Computed values

compound	system	functional	remark	result
LiF(100) surface	ligand transfer F* + AlCl(CH3)2 → CH3* + AlFCl(CH3), which hands CH3 to a top Li atom (originally bonded to 5 F), 1.18 nm^2 surface supercell	r²SCAN+rVV10	-	ZPVE correction to the activation barrier from the adsorbed state 0.00 eV; ZPE correction to the transition-state energy (vs. separated reactants) 0.05 eV; ZPE correction to the adsorption energy before reaction 0.04 eV; zero-point contribution to the reaction energy with reactants and products both at infinite separation -0.02 eV
Si(001) surface with a 2×1 surface unit cell and H termination	reaction SiHCl(g) + H* → SiH2Cl* (insertion in a surface bond) at a surface Si atom, periodic surface cell, 2.36 nm²	r²SCAN+rVV10	-	difference in zero-point energy between the transition state and the adsorbed state -0.02 eV; ZPE correction to the transition state energy, referenced to the separated reactants 0.03 eV; ZPE correction to the adsorption energy of the unreacted adsorbed state 0.05 eV; zero-point correction to ΔE_rxn, from the separated reactants to the product 0.11 eV
Cl-terminated Si₀.₇₅Ge₀.₂₅(001)-(2×1), pseudomorphically strained to Si (−1.0%)	reaction H(g) + Cl* → HCl(g) (abstraction by a radical) at a surface Si atom, periodic surface cell, 2.36 nm²	r²SCAN+rVV10	one random arrangement of the alloy	difference in zero-point energy between the transition state and the adsorbed state -0.01 eV; ZPE correction to the transition state energy, referenced to the separated reactants 0.02 eV; ZPE correction to the adsorption energy of the unreacted adsorbed state 0.03 eV; ΔE_ZPE of the overall reaction, from separated reactants to separated products 0.14 eV
NH₂/H-terminated AlN(10-10) (one NH₂ per surface Al, one H per surface N)	reaction N-AlEt2* + H → N-AlEt(CH2CH2)* + H2 (hydrogen abstraction by a radical; following N-H* + AlEt3 → N-AlEt2* + C2H6; the grafted Al is bonded to one N and one NH2 of the surface), slab area 0.93 nm² per cell	r²SCAN+rVV10	-	ZPE(TS) − ZPE(adsorbed reactants) -0.08 eV; ZPE correction to the TS energy (relative to separated reactants) -0.07 eV; zero-point contribution to the reaction energy, with reactants and products each at infinite separation -0.11 eV
a-SiO₂ surface, OH coverage 4.1 nm⁻²	reaction O-H* + O-SiPh(OMe)2* → (O)2SiPh(OMe)* + MeOH (later ligand exchange; following O-H* + SiPh(OMe)3 → O-SiPh(OMe)2* + MeOH; the grafted Si is bonded to one O of the surface), periodic surface cell, 1.45 nm²	r²SCAN+rVV10	one patch of a glass that a learned potential made	ZPE correction to the barrier -0.08 eV
β-Si3N4(0001) with 6.0 NH2 and 6.0 NH per nm²	reaction N-H* + SiH2(NEt2)2 → N-SiH2(NEt2)* + HNEt2 (first ligand exchange), 1.50 nm² cell	r²SCAN+rVV10	-	difference in zero-point energy between the transition state and the adsorbed state -0.05 eV; ZPE correction to the transition state energy, referenced to the separated reactants -0.05 eV; ZPE correction to the adsorption energy of the unreacted adsorbed state 0.01 eV; ΔE_ZPE of the overall reaction, from separated reactants to separated products 0.01 eV
(0001) surface of GaN with hydrogen coverage outside the reaction site and a single indium atom in the nearest like top-layer position not bonded to that site	reaction NH3(g) + CH3* → NH2* + CH4(g) (exchange with a surface group; the molecule's H atom bonds to the surface group's C atom, and the rest of the molecule stays on the surface) at a surface Ga atom, 75% H coverage of the top-layer atoms, H bonded to a neighbouring Ga, lateral cell area 1.05 nm²	r²SCAN+rVV10	-	difference in zero-point energy between the transition state and the adsorbed state -0.16 eV; ZPE correction to the transition state energy, referenced to the separated reactants -0.02 eV; ZPE correction to the adsorption energy of the unreacted adsorbed state 0.14 eV; ΔE_ZPE of the overall reaction, from separated reactants to separated products 0.05 eV
unpassivated Ge(100) p(2×2) surface with buckled dimers	reaction MoO2Cl* → MoO2* + Cl* (further dissociation; following MoO2Cl2 → MoO2Cl* + Cl*; the grafted Mo is bonded to three Ge of the surface), periodic surface cell, 1.28 nm²	r²SCAN+rVV10	-	ZPE correction to the barrier -0.01 eV; zero-point energy correction to the reaction energy 0.00 eV
Re(0001) with 1.0 F/nm² on the terrace	etch step *ReF2 + *F → ReF3(g) (the Re is an adatom, and takes F from the terrace), 1.05 nm^2 surface supercell	r²SCAN+rVV10	-	ΔZPE of the barrier -0.01 eV
hydroxylated m-HfO₂(-111) (2.3 terminal OH nm⁻², 2.3 bridging OH nm⁻²)	reaction O-H* + Si(nPr)Cl3 → O-Si(nPr)Cl2* + HCl (first ligand exchange), periodic surface cell, 1.31 nm²	r²SCAN+rVV10	-	zero-point vibrational correction to E_a, from the start of the path 0.01 eV; ZPE correction to the transition state energy, referenced to the separated reactants 0.00 eV; ΔE_ZPE of the overall reaction, from separated reactants to separated products -0.13 eV
Al(111) with 0.9 Br per nm² on its terrace	etch step *AlBr + *Br → AlBr2(g) (the Al is an adatom, and takes Br from the terrace), 1.10 nm² cell	r²SCAN+rVV10	the saddle may be that of another motion	ΔZPE of the barrier 0.00 eV
fluorinated β-Ga₂O₃(010) with 11.6 F/nm²	ligand transfer F* + SiCl4 → Cl* + SiFCl3, which hands Cl to a top Ga atom (originally bonded to 3 F and 2 O; already with 2 Cl in place of as many F), 1.37 nm^2 surface supercell	r²SCAN+rVV10	the surface is metastable, as it has a lower form	ZPVE correction to the activation barrier from the adsorbed state -0.01 eV; ZPE correction to the transition-state energy (vs. separated reactants) 0.01 eV; ZPE correction to the adsorption energy before reaction 0.02 eV